Formula	Space group	Functional	Result
NiPd4Cu3 intermetallic	No. 123	r²SCAN	logarithmic volume derivative of the magnetic moment 0.67; incompressibility K 172 GPa
ZrVB3 (zirconium vanadium boride)	No. 63	r²SCAN	ρ × λ (worst axis) 27.4 ×10⁻¹⁶ Ω m²
Ba2YRuO6	Fm-3m	r²SCAN	first-order pressure coefficient of the electronic gap -9.2 meV/GPa; computed dE_g/d ln V 1.38 eV; computed volume deformation potential of the minimum direct band gap 1.16 eV; logarithmic volume derivative of the magnetic moment 0.15; incompressibility K 149 GPa
Cr2MnCo intermetallic	No. 47	r²SCAN	Co quadrupolar coupling magnitude 16.8 MHz; frequency of the uppermost Co NQR line 3.55 MHz
Sr3Ta2O8	C2/c	r²SCAN	44 component of the elastic stiffness tensor in Voigt notation 38.1 GPa; 55 component of the elastic stiffness tensor in Voigt notation 50.3 GPa; 66 component of the elastic stiffness tensor in Voigt notation 42.8 GPa; 15 component of the elastic stiffness tensor in Voigt notation -21.7 GPa; 25 component of the elastic stiffness tensor in Voigt notation 7.5 GPa; 35 component of the elastic stiffness tensor in Voigt notation -11.6 GPa
C18H13N3O	No. 2	r2SCAN+rVV10	mean C Bader volume 10.1 Å3; mean H Bader volume 6.5 Å3; mean O Bader volume 17.2 Å3; mean N Bader volume 13.3 Å3
Ru2FeSi (ruthenium iron silicide)	No. 123	r²SCAN	magnetic moment per atom 0.00 μ_B/atom
Rh3BiH (rhodium bismuth hydride)	No. 221	r²SCAN	E_form -0.09 eV per atom